{"formula": "Nb8Ba5K2O26", "sg": "Immm", "xc": "r2SCAN", "net spin moment [μB per atom]": 0.0}